Relaxed structures from a DFT study of anatase TiO2 with 4 Sb for Ti and 1 Ti vacancy in 12 formula units; lowest arrangement found, stress-free

They can include metastable forms, forms that only their symmetry keeps from distorting, and reference structures, such as a clean host or a free molecule. Many lattices were held, and may come from another functional. Learned potentials proposed many of the starting structures, and made any amorphous part.

A crystal, started in the anatase structure (24 O, 4 Sb and 7 Ti atoms), loosely relaxed in PBEsol with the lattice free:
35
Lattice="7.6843 0.0006 -0.0251 1.906 5.8044 4.8152 1.9051 -5.7915 4.8" pbc="T T T"
O 7.74 0.027 1.943
O 3.771 0.025 1.962
Sb 7.727 -1.944 2.399
Sb 3.826 1.928 2.41
Ti 7.615 1.978 2.363
O 5.793 -1.93 2.737
O 5.777 1.857 2.775
O 1.871 2.012 2.834
O 1.908 -1.962 2.906
O 3.811 1.892 4.386
O 7.678 1.888 4.364
O 7.681 -1.939 4.458
Ti 2.054 -1.947 4.749
O 3.804 -1.925 4.742
Sb 5.718 -1.877 4.685
Ti 9.584 -5.743 4.777
Ti 9.515 1.88 4.799
Sb 5.741 5.706 4.834
Ti 5.778 2.029 4.912
O 5.761 3.796 4.864
O 5.733 -3.854 5.138
O 9.585 -3.886 5.211
O 5.759 0.01 5.2
O 9.564 0.007 5.22
O 9.579 3.856 5.221
O 5.801 -1.93 6.741
O 5.677 1.839 6.742
O 9.505 -1.934 6.82
O 9.619 1.887 6.759
Ti 9.592 -0.071 7.141
Ti 5.684 0.117 7.167
O 3.79 -0.043 7.641
O 7.656 0.061 7.632
O 5.697 -0.002 9.183
O 9.597 0.014 9.189

A crystal, started in the anatase structure (24 O, 4 Sb and 7 Ti atoms), loosely relaxed in PBEsol with the lattice free:
35
Lattice="7.7365 -0.0014 -0.0275 1.9161 5.8199 4.7779 1.9182 -5.8068 4.7612" pbc="T T T"
Ti 3.929 -0.065 0.175
O 7.746 0.025 1.983
O 3.871 0.084 1.965
Sb 7.758 -1.993 2.412
Ti 3.882 1.843 2.427
Ti 7.64 2.077 2.467
O 5.831 -1.994 2.715
O 1.915 1.949 2.798
O 5.788 1.906 2.775
O 1.902 -1.952 2.857
O 7.729 -1.972 4.442
O 3.839 1.953 4.379
O 7.728 1.994 4.366
Ti 2.086 -1.953 4.693
Sb 5.748 -1.975 4.673
O 3.826 -1.926 4.693
Ti 1.945 1.845 4.68
Sb 9.644 -5.774 4.757
Ti 5.768 2.172 4.829
O 5.766 3.94 4.84
O 5.793 -0.026 5.077
O 9.627 0.006 5.131
O 5.767 -3.874 5.177
O 9.645 -3.857 5.188
O 9.668 3.874 5.161
O 5.833 -1.942 6.744
O 5.735 1.902 6.656
O 9.697 1.889 6.682
O 9.566 -1.921 6.769
Sb 5.793 0.025 7.076
Ti 9.511 -0.016 7.056
O 7.732 0.079 7.52
O 3.805 -0.05 7.562
O 5.79 0.043 9.11
O 9.623 0.041 9.1

A crystal, started in the anatase structure (24 O, 4 Sb and 7 Ti atoms), loosely relaxed in PBEsol with the lattice free:
35
Lattice="7.7056 -0.0006 -0.0265 1.9096 5.8016 4.8119 1.9105 -5.8044 4.8148" pbc="T T T"
O 7.722 0.038 1.93
O 3.807 -0.003 1.982
Ti 3.838 2.004 2.285
O 5.791 -1.889 2.447
Ti 7.75 1.942 2.424
Ti 7.53 -1.967 2.465
Sb 3.867 -1.912 2.465
O 1.891 -1.937 2.717
O 1.907 1.933 2.847
O 5.774 1.91 2.846
O 7.7 -1.924 4.296
O 3.797 -1.911 4.425
O 3.812 1.829 4.435
O 7.723 1.988 4.371
Sb 9.581 -1.914 4.732
Ti 5.736 -5.684 4.816
Sb 5.76 1.914 4.844
Ti 1.991 1.965 4.815
O 9.562 -3.883 5.212
O 9.553 0.037 5.222
O 9.711 3.835 5.175
O 5.689 3.881 5.219
O 5.828 -3.952 5.286
O 5.815 0.026 5.302
O 9.595 -1.968 6.735
O 9.576 1.914 6.771
O 5.778 1.95 6.857
Ti 5.794 -0.217 7.109
O 5.755 -1.988 7.166
Ti 9.519 0.067 7.182
O 3.803 -0.027 7.611
O 7.7 -0.029 7.627
O 9.59 -0.049 9.17
O 5.776 0.097 9.189
Sb 3.846 -0.036 9.592

A crystal, started in the anatase structure (24 O, 4 Sb and 7 Ti atoms), loosely relaxed in PBEsol with the lattice free:
35
Lattice="7.7209 -0.0003 -0.0278 1.9128 5.8115 4.797 1.9132 -5.7885 4.7688" pbc="T T T"
Sb 3.88 -0.011 0.064
O 7.753 0.04 1.952
O 3.822 0.138 1.991
Sb 7.77 -1.958 2.382
Ti 7.637 2.018 2.437
Ti 3.865 1.888 2.509
O 5.831 -1.941 2.69
O 5.796 1.906 2.788
O 1.904 2.015 2.833
O 1.918 -1.918 2.877
O 7.716 -1.958 4.43
O 3.84 1.93 4.404
O 7.713 1.95 4.379
Sb 5.741 -1.933 4.635
Ti 2.074 -1.934 4.716
O 3.823 -1.921 4.717
Ti 1.894 1.946 4.729
Ti 9.568 -5.673 4.808
Ti 5.777 2.133 4.849
O 5.777 3.889 4.873
O 5.784 -0.01 5.098
O 9.634 -3.865 5.174
O 5.756 -3.837 5.165
O 9.623 0.027 5.168
O 9.643 3.877 5.189
O 5.836 -1.949 6.724
O 5.726 1.889 6.688
O 9.684 1.893 6.737
O 9.549 -1.917 6.784
Ti 9.664 -0.033 7.045
Sb 5.747 0.013 7.106
O 3.799 -0.074 7.605
O 7.722 0.069 7.588
O 5.73 0.036 9.128
O 9.645 0.065 9.139

A crystal, started in the anatase structure (24 O, 4 Sb and 7 Ti atoms), relaxed in PBEsol with the lattice free:
35
Lattice="7.6966 -0.0001 -0.0282 1.9066 5.8186 4.7858 1.9068 -5.8359 4.8069" pbc="T T T"
O 3.797 0.047 1.901
O 7.755 0.027 1.961
Sb 7.725 -1.965 2.429
Sb 3.846 1.942 2.35
Ti 7.625 2.095 2.402
O 5.803 -1.951 2.756
O 5.793 1.876 2.761
O 1.886 2.018 2.821
O 1.905 -2.001 2.89
O 3.83 1.894 4.353
O 7.697 1.898 4.353
O 7.704 -1.92 4.468
Ti 2.071 -1.959 4.731
O 3.808 -1.912 4.732
Sb 5.73 -1.927 4.718
Sb 1.924 -5.827 4.802
Ti 9.567 1.802 4.76
O 5.775 3.822 4.849
Ti 5.778 2.007 4.899
Ti 5.749 5.596 4.887
O 5.748 -3.864 5.148
O 9.605 -3.879 5.232
O 5.769 -0.012 5.191
O 9.588 -0.007 5.192
O 9.608 3.841 5.193
O 5.744 1.847 6.713
O 9.619 1.89 6.718
O 5.823 -1.924 6.777
O 9.511 -1.935 6.815
Ti 9.486 -0.034 7.163
Ti 5.806 0.112 7.157
O 3.81 -0.012 7.612
O 7.684 0.063 7.593
O 5.765 -0.036 9.17
O 9.578 -0.02 9.162

A crystal, started in the anatase structure (24 O, 4 Sb and 7 Ti atoms), relaxed in r2SCAN+rVV10 with the lattice free:
35
Lattice="7.6935 -0.0002 -0.0253 1.9074 5.8079 4.7443 1.9079 -5.8278 4.7683" pbc="T T T"
O 3.796 0.05 1.921
O 7.748 0.02 1.955
Sb 3.847 1.942 2.335
Sb 7.718 -1.964 2.403
Ti 7.618 2.086 2.383
O 5.806 -1.946 2.722
O 5.786 1.875 2.723
O 1.901 -1.992 2.834
O 1.893 2.014 2.778
O 3.831 1.898 4.327
O 7.695 1.903 4.328
O 7.694 -1.929 4.429
Ti 2.08 -1.959 4.668
O 3.818 -1.909 4.701
Sb 5.726 -1.925 4.673
Ti 9.565 1.802 4.719
Sb 1.923 -5.817 4.762
O 5.773 3.818 4.807
Ti 5.772 2.008 4.875
Ti 5.749 5.588 4.868
O 5.747 -3.856 5.101
O 5.775 -0.016 5.137
O 9.582 -0.01 5.135
O 9.605 3.844 5.137
O 9.605 -3.88 5.166
O 5.827 -1.932 6.726
O 5.742 1.845 6.686
O 9.618 1.89 6.678
O 9.51 -1.936 6.762
Ti 9.486 -0.043 7.107
Ti 5.811 0.103 7.106
O 3.811 -0.026 7.543
O 7.685 0.055 7.529
O 5.759 -0.039 9.118
O 9.584 -0.022 9.111

A crystal, started in the anatase structure (24 O, 4 Sb and 7 Ti atoms), relaxed in LDA with the lattice free:
35
Lattice="7.6313 -0.0003 -0.0296 1.8892 5.7563 4.7432 1.8898 -5.7814 4.7735" pbc="T T T"
O 3.758 0.036 1.891
O 7.694 0.029 1.945
Sb 3.813 1.918 2.334
Sb 7.665 -1.945 2.407
Ti 7.561 2.061 2.386
O 5.755 -1.933 2.727
O 5.742 1.846 2.741
O 1.868 2.004 2.794
O 1.898 -1.983 2.866
O 3.794 1.871 4.324
O 7.63 1.873 4.321
O 7.639 -1.905 4.433
Ti 2.046 -1.944 4.7
O 3.776 -1.899 4.708
Sb 5.679 -1.914 4.676
Ti 9.487 1.784 4.721
O 5.726 3.782 4.791
Ti 5.7 5.545 4.839
Ti 5.727 1.979 4.863
O 5.703 -3.837 5.107
O 5.722 -0.012 5.147
O 9.503 -0.016 5.147
O 9.525 3.798 5.142
O 9.517 -3.844 5.19
O 5.779 -1.909 6.724
O 5.688 1.837 6.668
O 9.541 1.865 6.664
O 9.419 -1.923 6.759
Ti 9.408 -0.043 7.101
Ti 5.757 0.107 7.102
O 3.773 -0.023 7.542
O 7.615 0.067 7.535
O 5.712 -0.043 9.097
O 9.494 -0.027 9.09
Sb 3.794 -0.015 9.506

A crystal, started in the anatase structure (24 O, 4 Sb and 7 Ti atoms), relaxed in PBEsol with the lattice free:
35
Lattice="7.6995 0.0022 -0.0253 1.9109 5.8108 4.8382 1.9076 -5.7895 4.8137" pbc="T T T"
Sb 7.652 -0.003 0.005
Ti 3.801 0.134 0.178
O 3.749 -0.134 1.986
O 7.682 -0.029 2.005
Ti 7.656 -2.079 2.429
Ti 3.764 -1.887 2.376
Sb 7.667 1.971 2.477
O 5.748 1.965 2.807
O 1.85 -1.992 2.884
O 5.715 -1.912 2.877
O 1.848 1.974 2.927
O 3.752 -1.92 4.429
O 7.665 -1.89 4.416
O 7.653 1.941 4.514
Ti 9.584 -1.784 4.804
Ti 2.017 1.943 4.772
O 3.752 1.952 4.751
Sb 5.676 1.977 4.772
Sb 5.703 -1.961 4.89
O 5.728 -3.883 4.978
O 5.695 0.033 5.219
O 5.71 3.885 5.249
O 9.553 -3.818 5.268
O 9.558 0.02 5.26
O 9.545 3.865 5.307
O 9.575 -1.863 6.788
O 5.706 -1.745 6.813
O 5.753 1.917 6.787
O 9.492 1.944 6.879
Ti 5.767 0.019 7.281
Ti 9.44 0.043 7.251
O 7.648 0.004 7.678
O 3.754 0.076 7.717
O 5.715 0.013 9.276
O 9.527 -0.012 9.256

A crystal, started in the anatase structure (24 O, 4 Sb and 7 Ti atoms), relaxed in r2SCAN+rVV10 with the lattice free:
35
Lattice="7.6965 0.0021 -0.0228 1.9116 5.8003 4.7969 1.9083 -5.7796 4.7733" pbc="T T T"
Sb 7.648 -0.005 0.006
Ti 3.801 0.141 0.192
O 3.753 -0.124 1.996
O 7.675 -0.022 1.998
Ti 7.645 -2.073 2.41
Ti 3.77 -1.883 2.359
Sb 7.66 1.967 2.451
O 1.849 -1.988 2.85
O 5.75 1.958 2.773
O 5.716 -1.904 2.853
O 1.843 1.963 2.871
O 3.759 -1.918 4.413
O 7.656 -1.896 4.4
O 7.643 1.942 4.474
Ti 2.026 1.939 4.708
O 3.762 1.942 4.721
Sb 5.673 1.969 4.728
Ti 9.581 -1.788 4.762
O 5.724 -3.867 4.929
Sb 5.702 -1.958 4.862
O 9.55 -3.821 5.213
O 5.704 0.028 5.153
O 9.549 0.019 5.203
O 5.708 3.876 5.192
O 9.545 3.863 5.24
O 5.761 1.915 6.732
O 9.574 -1.866 6.751
O 5.7 -1.752 6.776
O 9.487 1.942 6.825
Ti 5.769 0.015 7.226
Ti 9.439 0.044 7.192
O 7.647 0 7.611
O 3.754 0.08 7.643
O 5.708 0.018 9.218
O 9.533 -0.006 9.202

A crystal, started in the anatase structure (24 O, 4 Sb and 7 Ti atoms), relaxed in LDA with the lattice free:
35
Lattice="7.6331 0.0028 -0.0268 1.8938 5.7609 4.8006 1.8896 -5.7339 4.7696" pbc="T T T"
Sb 7.585 -0.003 -0.002
Ti 3.77 0.122 0.177
O 3.713 -0.126 1.977
O 7.617 -0.029 1.988
Ti 7.582 -2.05 2.406
Ti 3.733 -1.871 2.361
Sb 7.605 1.955 2.45
O 5.697 1.947 2.775
O 1.832 -1.977 2.854
O 5.665 -1.888 2.853
O 1.84 1.958 2.897
O 3.719 -1.902 4.395
O 7.597 -1.867 4.381
O 7.587 1.925 4.475
Ti 1.992 1.928 4.735
O 3.719 1.94 4.72
Sb 5.625 1.963 4.728
Ti 9.497 -1.768 4.757
O 5.682 -3.847 4.927
Sb 5.653 -1.943 4.859
O 9.467 -3.778 5.211
O 5.647 0.034 5.177
O 9.473 0.026 5.209
O 5.664 3.858 5.202
O 9.456 3.833 5.257
O 9.492 -1.841 6.728
O 5.708 1.909 6.732
O 5.654 -1.731 6.769
O 9.4 1.932 6.814
Ti 5.72 0.025 7.224
Ti 9.362 0.05 7.182
O 7.58 0.006 7.616
O 3.717 0.087 7.641
O 5.663 0.019 9.202
O 9.442 -0.008 9.177
